Simulation summary

Task: estimate the r2SCAN result for Sc impurity in RuSi [Pm3̄m] (rich limits set by the pure elements or spontaneous vacancies, ignoring other compounds) (remark: this method missed its lab check; may not be converged with the cell's size; this route is in doubt).
Answer: equilibrium activation energy of diffusion by Ru vacancies, from its most stable site (Ru-rich) 6.61 eV and equilibrium activation energy of diffusion by Ru vacancies, from its most stable site (Si-rich) 5.80 eV